Computed values

With DFT (r2SCAN), we obtain for O at the hcp Ru Σ13 (31-40)[0001] symmetric tilt boundary (replacing ruthenium 0.7 Å from the grain-boundary plane, one solute atom for every 0.83 nm²) (remark: this method missed its lab check; the solute relaxes over 1 Å off that site) a segregation energy with respect to the interstitial solute in bulk Ru (negative if bound) of -1.29 eV.

Calculations on an In atom (bonded to 6 O and 1 H; to 6 O without the defect; 2.30 Å from the defect) at an O vacancy holding one H (charge -1; as H on metal; the missing O was bonded to 3 In; nearest metals In at 1.7 Å, In at 2.1 Å, In at 2.3 Å, Ga at 3.0 Å and Zn at 3.1 Å) in amorphous In-Ga-Zn-O (In:Ga:Zn = 4:2:3) with HSE06 on r²SCAN geometries (remark: such values missed their lab check, which had only other elements; a learned potential made the glass; it may ionize in a larger cell; metals trap two of the electrons, and in HSE06 such forms are almost never as stable as charge +1) yield a nuclear quadrupole interaction constant C_Q(¹¹⁵In) of -207 MHz.

Calculations on the gas-phase dissociative ionization e⁻ + Nb(OEt)2 → Nb(OEt)⁺ + OEt + 2 e⁻ with r²SCAN-D4//ωB97X-D3(BJ) (remark: not checked against measurements; a structure keeps a stray imaginary mode) yield an E<sub>th</sub> (thermochemical, 0 K) of 11.00 eV.

Calculations on the splitting of Si(OH)<sub>2</sub>F-H at the Si-H bond by F⁻ under aqueous conditions (3 additional explicit water molecules, 1 M etchant, associative mechanism) with r²SCAN-D4/SMD//B3LYP-D4 (remark: this method missed its lab check) yield a ΔG(separated reactants → product complex) at 25 °C of -93.9 kJ mol⁻¹.

With PBEsol on r²SCAN+rVV10 geometries, we obtain for a free-standing (112) slab of tetragonal (P42/nmc) Hf<sub>0.5</sub>Zr<sub>0.5</sub>O<sub>2</sub> with 8 cation layers (+3% equibiaxial strain, adsorbate-free, plane-by-plane Hf/Zr alternation, hkl relative to a 3.6 × 3.6 × 5.2 Å cell) (remark: not checked against measurements) an energy of the equally strained parent crystal relative to the unstrained bulk monoclinic (P21/c) phase of 152.9 meV per cation.

With hybrid DFT (HSE06), we obtain for Sb on S's site in 2H-MoS2 (space group P63/mmc) (remark: may be too deep; not checked against measurements) an acceptor level (−1/0) above E<sub>v</sub> of 0.11 eV and an acceptor level (−1/0) below E<sub>c</sub> of 1.34 eV.

With PBEsol on rescaled r²SCAN geometries (VASP), we obtain for germanium replacing arsenic at the intrinsic stacking fault on the (111) plane in GaAs (space group F-43m, cubic) (charge state -1) (remark: not checked against measurements; uncertain by about 0.005 eV from the potential step across the fault) a dopant segregation energy at the site closest to the fault plane, taken from the side of the polar fault with the lower dopant energy, negative values meaning segregation is favored of 0.022 eV and a dopant segregation energy at the most favorable site near the fault, taken from the side of the polar fault with the lower dopant energy, negative values meaning segregation is favored of 0.010 eV.

With hybrid DFT (HSE06), we obtain for the point defect Ag<sub>Ga</sub> in InGaZnO<sub>4</sub> (space group P2/m, monoclinic) (Ga and Zn ordered in rows, charge +1, spin 1/2, about Cs symmetry, nucleus: Ag with 5 O at 1.97 to 2.25 Å, part of the defect, 2.25 Å from the atom with the most spin) (remark: transition-metal guests' couplings missed their lab check; the orbital term is left out, and may be large) a ¹⁰⁷Ag dipolar hyperfine coupling T (A<sub>∥</sub> = a<sub>iso</sub> + 2T) of -12.0 MHz.